Relaxed structures from a DFT study of interstitial Cu at the 90° Shockley partial in Ge (Fd-3m)

They can include metastable forms and reference structures, such as a clean host or a free molecule. Learned potentials proposed many of the starting structures, and made any amorphous part.

The defect in the dipole's cell (CuGe576, charge +1), relaxed in r2SCAN:
577
Lattice="19.6666 -19.7399 -0.006 21.9507 19.7399 -0.0039 0 0 16.0607" pbc="T T T"
Ge 17.192 -13.557 0.047
Ge 24.108 -13.558 0.038
Ge 19.503 -12.734 0.036
Ge 26.374 -12.689 0.026
Ge 12.459 -10.278 0.034
Ge 14.798 -9.445 -0.002
Ge 32.084 6.052 0.041
Ge 34.415 6.958 0.046
Ge 27.413 9.462 -0.003
Ge 29.751 10.298 0.034
Ge 15.838 12.698 0.031
Ge 22.71 12.748 0.039
Ge 18.103 13.568 0.042
Ge 25.021 13.571 0.048
Ge 21.94 -16.854 0.101
Ge 17.294 -16.018 0.095
Ge 7.799 -6.938 0.057
Ge 10.131 -6.036 0.05
Ge 10.12 -3.513 0.072
Ge 33.171 -3.021 0.108
Ge 5.274 -2.865 0.116
Ge 36.938 2.878 0.11
Ge 9.039 3.03 0.115
Ge 32.089 3.529 0.074
Ge 4.542 3.73 0.101
Ge 18.004 16.021 0.099
Ge 24.919 16.032 0.095
Ge 20.273 16.866 0.105
Ge 39.629 -0.413 0.197
Ge 2.586 0.425 0.204
Ge 4.94 -0.405 0.27
Ge 37.274 0.418 0.265
Ge 32.726 -0.642 0.544
Ge 9.486 0.652 0.549
Ge 30.348 -0.665 1.474
Ge 11.861 0.669 1.49
Ge 16.444 -0.414 1.76
Ge 23.394 -0.407 1.82
Ge 18.804 0.414 1.822
Ge 25.754 0.421 1.755
Ge 29.776 -10.225 1.932
Ge 32.089 -7.092 1.926
Ge 25.229 -6.989 1.936
Ge 20.666 -6.162 1.939
Ge 27.53 -6.186 1.912
Ge 20.774 -3.7 1.896
Ge 27.588 -3.747 1.87
Ge 13.729 -3.626 1.897
Ge 29.901 -3.044 1.855
Ge 16.132 -2.862 1.889
Ge 23.107 -2.859 1.883
Ge 19.094 2.866 1.885
Ge 26.07 2.869 1.885
Ge 12.306 3.05 1.861
Ge 28.472 3.633 1.884
Ge 21.426 3.71 1.895
Ge 14.618 3.755 1.874
Ge 28.555 6.117 1.931
Ge 14.677 6.194 1.916
Ge 21.536 6.172 1.938
Ge 16.977 6.998 1.939
Ge 23.865 7.002 1.945
Ge 10.121 7.101 1.934
Ge 12.433 10.234 1.938
Ge 20.668 -13.561 2.049
Ge 16.005 -12.741 2.048
Ge 22.96 -12.73 2.039
Ge 15.975 -10.269 2.009
Ge 22.919 -10.275 1.992
Ge 18.305 -9.452 1.995
Ge 11.292 -9.415 2.041
Ge 25.21 -9.433 1.978
Ge 18.336 -6.987 1.95
Ge 11.305 -6.905 2.045
Ge 34.36 -6.249 2.038
Ge 13.665 -6.111 1.958
Ge 7.851 6.257 2.045
Ge 30.908 6.929 2.028
Ge 16.999 9.443 1.982
Ge 30.923 9.439 2.04
Ge 23.903 9.467 1.994
Ge 19.289 10.286 1.994
Ge 26.231 10.288 2.005
Ge 19.252 12.741 2.042
Ge 26.21 12.76 2.049
Ge 18.487 -16.848 2.109
Ge 20.776 -16.017 2.1
Ge 13.681 -13.584 2.059
Ge 6.584 -6.138 2.068
Ge 34.302 -3.818 2.102
Ge 6.506 -3.664 2.11
Ge 36.523 -2.887 2.111
Ge 8.825 -2.764 2.119
Ge 33.386 2.779 2.119
Ge 5.689 2.897 2.119
Ge 35.707 3.681 2.104
Ge 7.91 3.826 2.11
Ge 21.544 13.573 2.053
Ge 21.438 16.029 2.103
Ge 23.729 16.859 2.111
Ge 1.473 -0.417 2.205
Ge 40.742 0.429 2.197
Ge 36.164 -0.435 2.295
Ge 6.049 0.446 2.301
Ge 8.43 -0.322 2.486
Ge 33.784 0.335 2.479
Ge 12.927 -0.308 3.572
Ge 29.274 0.307 3.552
Ge 26.873 -0.42 3.736
Ge 15.325 0.426 3.743
Ge 19.921 -0.42 3.836
Ge 22.273 0.426 3.833
Ge 28.63 -9.445 3.942
Ge 28.632 -7.026 3.923
Ge 30.948 -6.328 3.922
Ge 24.117 -6.148 3.938
Ge 30.954 -3.927 3.886
Ge 17.281 -3.697 3.903
Ge 24.217 -3.689 3.895
Ge 19.641 -2.874 3.899
Ge 26.535 -2.866 3.869
Ge 12.56 -2.758 3.896
Ge 29.648 2.755 3.875
Ge 15.667 2.872 3.873
Ge 22.555 2.88 3.899
Ge 17.985 3.697 3.897
Ge 24.914 3.71 3.893
Ge 11.257 3.933 3.894
Ge 18.089 6.156 3.941
Ge 25.016 6.176 3.949
Ge 11.262 6.334 3.929
Ge 13.577 7.035 3.928
Ge 27.366 6.987 3.912
Ge 13.579 9.454 3.947
Ge 26.373 -12.689 4.041
Ge 12.46 -10.274 4.046
Ge 19.466 -10.273 4.007
Ge 26.34 -10.255 3.99
Ge 14.8 -9.444 4.013
Ge 21.777 -9.446 3.994
Ge 14.827 -6.96 3.97
Ge 21.806 -6.986 3.951
Ge 17.181 -6.163 3.953
Ge 32.093 6.057 4.039
Ge 20.398 6.997 3.951
Ge 20.431 9.457 3.996
Ge 27.409 9.471 4.01
Ge 15.869 10.265 3.995
Ge 22.741 10.287 4.007
Ge 29.747 10.304 4.038
Ge 15.837 12.699 4.047
Ge 21.939 -16.854 4.116
Ge 17.299 -16.018 4.108
Ge 17.195 -13.558 4.06
Ge 24.107 -13.558 4.053
Ge 19.505 -12.735 4.051
Ge 7.799 -6.931 4.071
Ge 10.133 -6.033 4.064
Ge 10.12 -3.511 4.087
Ge 33.174 -3.025 4.122
Ge 5.274 -2.865 4.131
Ge 36.945 2.875 4.119
Ge 9.039 3.03 4.13
Ge 32.087 3.528 4.093
Ge 4.541 3.73 4.116
Ge 34.425 6.962 4.054
Ge 22.71 12.749 4.054
Ge 18.104 13.568 4.056
Ge 25.021 13.571 4.063
Ge 18.005 16.02 4.113
Ge 24.919 16.032 4.11
Ge 20.274 16.865 4.119
Ge 39.63 -0.414 4.211
Ge 2.585 0.425 4.219
Ge 4.94 -0.406 4.285
Ge 37.276 0.416 4.278
Ge 32.737 -0.646 4.555
Ge 9.486 0.653 4.564
Ge 30.358 -0.678 5.468
Ge 11.861 0.669 5.505
Ge 16.444 -0.413 5.776
Ge 23.386 -0.41 5.835
Ge 18.804 0.414 5.838
Ge 25.748 0.41 5.77
Ge 29.776 -10.225 5.948
Ge 32.089 -7.091 5.943
Ge 27.53 -6.187 5.927
Ge 20.772 -3.702 5.911
Ge 27.587 -3.748 5.885
Ge 13.73 -3.623 5.912
Ge 29.903 -3.053 5.872
Ge 16.133 -2.861 5.905
Ge 23.104 -2.862 5.899
Ge 19.094 2.866 5.901
Ge 26.008 2.864 5.92
Ge 12.306 3.05 5.877
Ge 28.419 3.601 5.869
Ge 21.426 3.711 5.911
Ge 14.618 3.755 5.889
Ge 14.677 6.194 5.931
Ge 28.486 6.163 5.945
Ge 10.121 7.101 5.949
Ge 15.976 -10.268 6.025
Ge 22.919 -10.275 6.007
Ge 18.306 -9.452 6.01
Ge 25.21 -9.434 5.993
Ge 18.336 -6.987 5.965
Ge 25.229 -6.989 5.951
Ge 20.666 -6.163 5.954
Ge 13.667 -6.108 5.973
Ge 21.537 6.172 5.954
Ge 16.977 6.998 5.954
Ge 23.866 7.003 5.964
Ge 30.929 7.002 6.009
Ge 16.999 9.443 5.997
Ge 23.902 9.468 6.01
Ge 12.433 10.235 5.953
Ge 19.289 10.286 6.009
Ge 26.23 10.287 6.024
Ge 18.486 -16.848 6.125
Ge 20.776 -16.017 6.115
Ge 13.692 -13.592 6.06
Ge 20.667 -13.561 6.066
Ge 16.013 -12.741 6.062
Ge 22.959 -12.73 6.055
Ge 11.302 -9.408 6.058
Ge 11.306 -6.897 6.061
Ge 34.36 -6.247 6.054
Ge 6.584 -6.139 6.085
Ge 34.302 -3.816 6.12
Ge 6.506 -3.664 6.125
Ge 36.525 -2.89 6.127
Ge 8.826 -2.764 6.135
Ge 33.405 2.765 6.124
Ge 5.689 2.898 6.135
Ge 35.72 3.675 6.114
Ge 7.91 3.826 6.126
Ge 7.851 6.257 6.061
Ge 30.91 9.507 6.074
Ge 19.252 12.741 6.058
Ge 26.21 12.76 6.065
Ge 21.545 13.572 6.068
Ge 21.438 16.029 6.119
Ge 23.729 16.859 6.127
Ge 1.473 -0.417 6.221
Ge 40.741 0.428 6.212
Ge 36.17 -0.439 6.311
Ge 6.049 0.446 6.316
Ge 8.43 -0.322 6.501
Ge 33.79 0.324 6.496
Cu 30.344 4.791 6.959
Ge 12.927 -0.309 7.588
Ge 29.277 0.249 7.552
Ge 26.862 -0.427 7.755
Ge 15.325 0.426 7.759
Ge 28.632 -7.026 7.939
Ge 30.948 -6.326 7.939
Ge 30.955 -3.924 7.907
Ge 17.281 -3.697 7.919
Ge 24.215 -3.692 7.91
Ge 19.641 -2.874 7.915
Ge 26.534 -2.873 7.885
Ge 12.56 -2.758 7.912
Ge 19.921 -0.419 7.852
Ge 22.274 0.426 7.852
Ge 15.667 2.872 7.888
Ge 22.548 2.881 7.919
Ge 17.985 3.698 7.912
Ge 24.903 3.718 7.942
Ge 11.257 3.933 7.91
Ge 11.262 6.334 7.945
Ge 13.577 7.035 7.943
Ge 19.466 -10.274 8.023
Ge 26.341 -10.255 8.005
Ge 14.804 -9.442 8.029
Ge 21.777 -9.446 8.009
Ge 28.63 -9.444 7.957
Ge 14.828 -6.958 7.986
Ge 21.805 -6.987 7.967
Ge 17.182 -6.163 7.968
Ge 24.116 -6.15 7.954
Ge 29.624 2.683 7.969
Ge 18.089 6.156 7.956
Ge 25.014 6.183 7.971
Ge 20.399 6.997 7.967
Ge 27.366 6.988 7.994
Ge 13.579 9.454 7.963
Ge 20.431 9.457 8.012
Ge 27.402 9.472 8.033
Ge 15.869 10.265 8.01
Ge 22.741 10.287 8.025
Ge 21.939 -16.854 8.132
Ge 17.297 -16.019 8.125
Ge 17.192 -13.558 8.08
Ge 24.107 -13.558 8.069
Ge 19.503 -12.735 8.067
Ge 26.373 -12.689 8.057
Ge 12.461 -10.267 8.068
Ge 7.796 -6.926 8.092
Ge 10.132 -6.033 8.083
Ge 10.12 -3.511 8.103
Ge 33.173 -3.018 8.14
Ge 5.274 -2.865 8.147
Ge 36.943 2.874 8.14
Ge 9.039 3.03 8.145
Ge 32.152 3.478 8.133
Ge 4.541 3.73 8.131
Ge 32.131 6.092 8.12
Ge 34.469 6.969 8.063
Ge 29.737 10.311 8.091
Ge 15.837 12.698 8.062
Ge 22.71 12.749 8.07
Ge 18.104 13.567 8.072
Ge 25.021 13.571 8.08
Ge 18.006 16.019 8.13
Ge 24.919 16.032 8.126
Ge 20.274 16.865 8.135
Ge 39.63 -0.414 8.227
Ge 2.585 0.425 8.234
Ge 4.94 -0.406 8.3
Ge 37.275 0.415 8.296
Ge 32.726 -0.638 8.576
Ge 9.486 0.653 8.579
Ge 30.351 -0.663 9.517
Ge 11.861 0.669 9.521
Ge 16.444 -0.413 9.791
Ge 25.754 0.418 9.792
Ge 27.53 -6.187 9.943
Ge 20.773 -3.7 9.927
Ge 27.588 -3.748 9.903
Ge 13.729 -3.625 9.928
Ge 29.902 -3.044 9.889
Ge 16.132 -2.862 9.92
Ge 23.106 -2.86 9.915
Ge 23.393 -0.408 9.852
Ge 18.804 0.414 9.854
Ge 19.092 2.866 9.918
Ge 26.059 2.867 9.931
Ge 12.306 3.05 9.892
Ge 21.422 3.711 9.932
Ge 14.618 3.755 9.905
Ge 14.677 6.194 9.946
Ge 15.977 -10.267 10.043
Ge 22.919 -10.275 10.022
Ge 29.776 -10.225 9.963
Ge 18.306 -9.451 10.025
Ge 25.21 -9.434 10.009
Ge 32.089 -7.092 9.958
Ge 18.336 -6.987 9.981
Ge 25.229 -6.989 9.967
Ge 20.666 -6.162 9.97
Ge 13.666 -6.11 9.989
Ge 28.46 3.637 9.952
Ge 28.545 6.124 9.982
Ge 21.535 6.173 9.972
Ge 16.977 6.998 9.969
Ge 23.863 7.004 9.987
Ge 10.121 7.101 9.964
Ge 16.999 9.443 10.012
Ge 23.901 9.469 10.029
Ge 12.433 10.234 9.968
Ge 19.289 10.286 10.025
Ge 26.228 10.289 10.047
Ge 18.486 -16.848 10.142
Ge 20.776 -16.017 10.131
Ge 13.682 -13.584 10.105
Ge 20.667 -13.561 10.082
Ge 16.007 -12.74 10.081
Ge 22.959 -12.73 10.07
Ge 11.293 -9.415 10.079
Ge 11.306 -6.904 10.077
Ge 34.359 -6.247 10.069
Ge 6.583 -6.136 10.106
Ge 34.301 -3.816 10.135
Ge 6.506 -3.662 10.142
Ge 36.524 -2.889 10.143
Ge 5.688 2.897 10.15
Ge 35.724 3.682 10.137
Ge 7.91 3.826 10.141
Ge 7.851 6.257 10.076
Ge 30.901 6.936 10.092
Ge 30.922 9.446 10.085
Ge 19.252 12.741 10.073
Ge 26.209 12.761 10.083
Ge 21.545 13.573 10.084
Ge 21.438 16.029 10.134
Ge 23.729 16.859 10.142
Ge 8.825 -2.764 10.151
Ge 1.473 -0.417 10.236
Ge 40.742 0.429 10.228
Ge 33.414 2.767 10.212
Ge 36.169 -0.438 10.329
Ge 6.049 0.446 10.332
Ge 8.43 -0.322 10.517
Ge 33.786 0.319 10.523
Ge 12.927 -0.309 11.603
Ge 29.276 0.316 11.598
Ge 26.877 -0.42 11.772
Ge 15.325 0.426 11.774
Ge 30.952 -3.926 11.921
Ge 17.281 -3.697 11.934
Ge 24.218 -3.689 11.926
Ge 19.641 -2.873 11.93
Ge 26.537 -2.865 11.901
Ge 12.559 -2.759 11.927
Ge 19.923 -0.419 11.867
Ge 22.276 0.427 11.867
Ge 29.646 2.763 11.938
Ge 15.666 2.872 11.904
Ge 22.557 2.882 11.933
Ge 17.983 3.698 11.929
Ge 24.915 3.71 11.942
Ge 11.257 3.933 11.925
Ge 19.467 -10.273 12.039
Ge 26.34 -10.256 12.021
Ge 14.8 -9.444 12.045
Ge 21.777 -9.445 12.025
Ge 28.63 -9.445 11.973
Ge 14.827 -6.96 12.001
Ge 21.806 -6.985 11.982
Ge 28.631 -7.027 11.955
Ge 30.947 -6.327 11.954
Ge 17.181 -6.163 11.984
Ge 24.117 -6.147 11.969
Ge 18.088 6.156 11.972
Ge 25.025 6.175 11.983
Ge 11.262 6.334 11.96
Ge 13.577 7.035 11.958
Ge 20.397 6.997 11.984
Ge 27.379 6.977 11.998
Ge 13.579 9.454 11.978
Ge 20.43 9.457 12.028
Ge 27.412 9.462 12.044
Ge 15.868 10.265 12.025
Ge 22.74 10.288 12.041
Ge 21.939 -16.854 12.147
Ge 17.299 -16.018 12.142
Ge 17.193 -13.557 12.096
Ge 24.107 -13.558 12.084
Ge 19.503 -12.734 12.083
Ge 26.373 -12.689 12.072
Ge 12.46 -10.276 12.084
Ge 7.799 -6.936 12.105
Ge 10.132 -6.036 12.098
Ge 10.12 -3.513 12.118
Ge 32.08 3.534 12.139
Ge 4.541 3.73 12.146
Ge 32.083 6.057 12.103
Ge 34.414 6.96 12.098
Ge 29.749 10.3 12.088
Ge 15.837 12.699 12.077
Ge 22.709 12.749 12.086
Ge 18.104 13.568 12.087
Ge 25.02 13.572 12.097
Ge 18.005 16.02 12.146
Ge 24.919 16.032 12.142
Ge 33.17 -3.024 12.156
Ge 5.274 -2.865 12.164
Ge 39.63 -0.413 12.243
Ge 2.585 0.425 12.25
Ge 36.945 2.876 12.162
Ge 9.039 3.03 12.16
Ge 20.274 16.865 12.151
Ge 4.94 -0.405 12.316
Ge 37.276 0.417 12.313
Ge 32.723 -0.648 12.597
Ge 9.486 0.653 12.594
Ge 30.345 -0.663 13.529
Ge 11.861 0.669 13.536
Ge 16.444 -0.414 13.806
Ge 25.756 0.422 13.804
Ge 20.774 -3.7 13.942
Ge 27.587 -3.747 13.917
Ge 13.729 -3.626 13.943
Ge 29.901 -3.044 13.903
Ge 16.132 -2.862 13.935
Ge 23.107 -2.858 13.929
Ge 23.396 -0.406 13.866
Ge 18.805 0.414 13.869
Ge 19.094 2.866 13.932
Ge 26.07 2.871 13.937
Ge 12.305 3.049 13.907
Ge 28.472 3.639 13.946
Ge 21.426 3.71 13.944
Ge 14.618 3.755 13.92
Ge 22.919 -10.275 14.038
Ge 29.776 -10.225 13.978
Ge 18.305 -9.452 14.04
Ge 25.21 -9.433 14.024
Ge 32.089 -7.092 13.973
Ge 18.336 -6.987 13.996
Ge 25.229 -6.989 13.982
Ge 20.666 -6.162 13.985
Ge 27.53 -6.186 13.958
Ge 13.664 -6.111 14.004
Ge 28.546 6.124 13.996
Ge 14.677 6.194 13.962
Ge 21.539 6.172 13.985
Ge 16.976 6.998 13.985
Ge 23.869 7.001 13.996
Ge 10.121 7.101 13.979
Ge 16.998 9.443 14.027
Ge 23.904 9.466 14.041
Ge 12.433 10.234 13.983
Ge 19.288 10.287 14.04
Ge 20.776 -16.017 14.146
Ge 13.678 -13.584 14.112
Ge 20.668 -13.56 14.096
Ge 16.003 -12.742 14.096
Ge 22.96 -12.73 14.085
Ge 15.976 -10.269 14.056
Ge 11.29 -9.417 14.091
Ge 11.305 -6.907 14.092
Ge 34.36 -6.249 14.084
Ge 6.585 -6.14 14.117
Ge 7.851 6.257 14.091
Ge 30.903 6.928 14.09
Ge 30.921 9.438 14.091
Ge 26.233 10.284 14.056
Ge 19.252 12.742 14.089
Ge 26.211 12.758 14.096
Ge 21.544 13.573 14.099
Ge 21.438 16.029 14.15
Ge 18.486 -16.848 14.158
Ge 34.301 -3.818 14.15
Ge 6.506 -3.665 14.156
Ge 36.522 -2.887 14.158
Ge 8.825 -2.765 14.166
Ge 40.742 0.429 14.244
Ge 33.389 2.776 14.173
Ge 5.689 2.897 14.165
Ge 35.707 3.681 14.151
Ge 7.91 3.826 14.156
Ge 23.728 16.86 14.158
Ge 1.473 -0.416 14.251
Ge 36.164 -0.435 14.343
Ge 6.05 0.446 14.347
Ge 8.43 -0.323 14.531
Ge 33.783 0.332 14.529
Ge 12.927 -0.309 15.618
Ge 29.277 0.317 15.608
Ge 26.878 -0.418 15.784
Ge 15.325 0.426 15.789
Ge 30.953 -3.925 15.934
Ge 17.281 -3.697 15.949
Ge 24.218 -3.688 15.94
Ge 19.642 -2.873 15.945
Ge 26.537 -2.864 15.915
Ge 12.559 -2.759 15.942
Ge 19.924 -0.419 15.881
Ge 22.276 0.427 15.88
Ge 29.651 2.765 15.936
Ge 15.667 2.871 15.919
Ge 22.559 2.882 15.945
Ge 17.984 3.698 15.943
Ge 24.919 3.709 15.948
Ge 11.257 3.933 15.94
Ge 26.34 -10.255 16.036
Ge 21.777 -9.445 16.04
Ge 28.63 -9.444 15.988
Ge 14.827 -6.961 16.016
Ge 21.806 -6.985 15.997
Ge 28.632 -7.026 15.969
Ge 30.947 -6.326 15.968
Ge 17.18 -6.163 15.998
Ge 24.117 -6.147 15.984
Ge 18.088 6.156 15.986
Ge 25.025 6.175 15.996
Ge 11.261 6.334 15.975
Ge 13.576 7.035 15.974
Ge 20.398 6.997 15.996
Ge 27.378 6.978 16.003
Ge 13.579 9.453 15.993
Ge 20.431 9.457 16.042
Ge 15.868 10.264 16.04
Ge 19.466 -10.273 16.053
Ge 22.741 10.287 16.053
